DFT results

DFT (PBE) gives ScRh2Sb [Fm-3m] a heat of formation of -0.76 eV atom⁻¹.

HSE06 hybrid DFT gives ordered K0.5Na0.5F [#227] a calculated minimum direct band gap of 8.32 eV.

DFT (PBE) gives Ti2NiAs [#160] a max. atomic moment of 0.49 μB, a μ_0M of 0.00 T, a magnitude of the spin polarization at the Fermi level of 0.0 % and a ferromagnetic stabilization energy relative to the lowest competing magnetic order of -2 meV per magnetic atom.

DFT (PBE) predicts that AgCuF8 [C2/m] has a ρ of 3.56 g/cc and an energy of cohesion of 2.44 eV atom⁻¹.

r2SCAN meta-GGA gives Pd2PtSn [#123] a calculated E_gap of 0.00 eV.

r2SCAN+U gives CoVO4 [#82] a ρ of 2.45 g/cc and an energy relative to competing phases of 116 meV per atom.

Experimentally, MgSO4 (Cmcm) has a formation enthalpy of -1284.9 kJ/mol (298 K). HSE06 hybrid DFT gives α-magnesium sulfate a heat of formation of -2.03 eV atom⁻¹.

r2SCAN+U predicts that TlBa2FeO5 [#123] has an atomic volume of 15.5 A^3/atom.

mBJ predicts that CsK2Bi [Fm-3m] has a calculated TB-mBJ direct–fundamental bandgap difference ΔE_g of 0.00 eV.

r2SCAN+U predicts that CaMnF3 [#221] has an atomic volume of 17.2 A^3/atom.

In experiments on Cr2O3 (corundum, R-3c), the density is 5.25 g/cm³. r2SCAN+U gives Cr2O3 [Immm] a ρ of 4.93 g/cc and an energy relative to competing phases of 64 meV per atom.

r2SCAN meta-GGA predicts that ScNbB4 [#191] has an atomic volume of 9.5 A^3/atom.